Simulation summary

polar orthorhombic (Pca21) Hf0.5Zr0.5O2 with Gd on 6.25% of the cation sites, Ge on 3.12% of the cation sites and compensating vacancies on 1.56% of the O sites, stress-free, one quasi-random Zr15Hf14Gd2GeO63 cell by DFT-HSE06 => εr^S (static, mean) 24.1, clamped static relative permittivity along a (long axis) 20.2, εb at fixed strain (static) 25.2, static dielectric constant along the polar c axis at fixed strain 27.0
oxidation of the GeH3-H Ge-H bond by H2O2 in F⁻-containing aqueous solution, 3 more explicit waters, c(etchant) = 1 mol/L, etchant preassembled, oxidation in one step by ωB97M-V/C-PCM//B3LYP-D4 (remark: this method missed its lab check) => Gibbs free energy of association of the separated reactants into the reactant complex at 25 °C 27.6 kJ mol⁻¹, ΔGPC relative to isolated reactants (T = 25 °C) -332.4 kJ mol⁻¹